DFT results

We ran HSE06 on a Nb–Al defect pair (Nb_Hf–Al_Hf) in monoclinic hafnium oxide (ground-state structure at each charge state q) (remark: the supercell may bias an open shell's anisotropy; not checked against measurements) and found that its lowest diagonal component of the elastic dipole tensor in its principal axes, for charge state -1 and a Fermi level at the valence band edge (positive if it swells the crystal) is -20.0 eV, its intermediate principal double-force moment of the defect (elastic dipole, positive = expansive), charge -1, Fermi level at the top of the valence band is -6.7 eV and its largest eigenvalue of the defect force-dipole tensor at charge -1, with the Fermi level at the valence band edge (positive when the defect expands the lattice) is -3.1 eV. We ran r²SCAN+rVV10 with HSE06 band edges on Ir on Al's site in Al2SbAs (space group P-4m2) (an ordered alloy, with the pure elements as reservoirs) (remark: not checked against measurements) and found that its defect formation energy at mid-gap is 2.35 eV and its most stable charge state with the Fermi level at midgap is 0.00 e. When the band of the O-H stretch of hydrogen-bonded OH bonded to Si (the higher in wavenumber of 2 such; one mode per cell) at the reacting site after the step Hf-O-H* + InMe3 → Hf-O-InMe2* + CH4 (earlier: HfCl4 binds at O-H and loses Cl as HCl, then H2O replaces the grafted group's Cl with OH, releasing HCl (three times)) on α-cristobalite SiO2(101) with a single-silanol density of 4.9 nm⁻² (slab model with a cell area of 1.6 nm²) is calculated with PBEsol (remark: not checked against measurements; noisy force constants; the product may have lower forms; rough, from few k-points), the IR intensity per cell summed over both in-plane directions is 1700 km/mol. We ran rev-vdW-DF2 on the loss of one H atom from adsorbed CH3N to the Si/Ti-terminated Ti5Si3(0001) surface, leaving CH2N* and H* (remark: this method missed its lab check; the program warned about an electronic state) and found that its intrinsic activation energy of the surface step, from the adsorbed reactant is 0.80 eV. When the C54-TiSi2(111) surface step Si3H8(a) → SiH3SiH2SiH2(a) + H(a) (Si-terminated, 4.4 CH3CH(CH3)O/nm² preadsorbed) (periodic surface cell of 1.36 square nanometres) is calculated with rev-vdW-DF2 (remark: this method missed its lab check on clean surfaces' barriers; the surface itself rearranges; the layer rearranges into a lower form than its reference; an adsorbed state may be short-lived; it may split as it lands; the layer has a lower arrangement that the search missed; the saddle has no imaginary mode on a rigid slab; counts from the reactant's rearranged layer; the top may be too high, as its layer is in a higher form than the reactant's; the search may have missed a lower arrangement of the layer; the barrier may be too low, as DFT didn't follow the whole path), the intrinsic activation energy of the surface step, from the adsorbed reactant is 2.00 eV. We ran optB88-vdW on rev-vdW-DF2 geometries on an ordered monolayer of the phosphonic acid C18H39O3P (R-PO(OH)2 → RPO3H* + ½ H2, R = octadecyl) on clean RuAl(110) surface (3.99 molecules/nm², 1 per cell) (remark: not checked against measurements; r2SCAN+rVV10's magnetism here may be an artefact; noisy by about 0.05 eV) and found that its work function of the surface without the monolayer is 4.91 eV. When an O atom (bonded to 2 Ga and 1 Zn; 3.88 Å from the defect) at an O vacancy with one H 3.6 Å away (charge -1; as H on metal; the missing O was bonded to 2 Ga and 1 Zn; the metals nearest to the vacant site are Ga at 1.5 Å, Ga at 1.6 Å, Zn at 2.1 Å, Ga at 3.2 Å and Ga at 3.2 Å) in amorphous oxide of Ga and Zn in the atomic ratio 2:1 is calculated with r2SCAN (remark: such values missed their lab check; a learned potential made the glass; metals trap two of the electrons; includes a lasting rearrangement of the glass), the ¹⁷O QCC (C_Q) is 5.51 MHz and the asymmetry parameter of the nuclear quadrupole interaction is 0.06. When a vacancy–S defect pair (V_Ga–S_O) in β-gallium oxide (charge 0, spin 1/2, on the Ga site with 4 O at a mean 1.84 Å and the O site with 3 Ga at a mean 1.87 Å, about C1 symmetry, nucleus: Ga with 6 O at 1.93 to 2.05 Å, 3.08 Å from the atom with the most spin) is calculated with HSE06 (remark: a lower, rearranged state exists), the e²qQ/h for ⁶⁹Ga is 13.7 MHz, the nuclear quadrupole coupling asymmetry η is 0.41, the integrated spin magnetization in the atom's Voronoi volume is 0.004 electrons, the s-orbital spin population in the atom's PAW sphere is 0.002 electrons, the local p-channel spin population (PAW-sphere projection) is 0.002 electrons and the d-orbital spin population in the atom's PAW sphere is 0.001 electrons.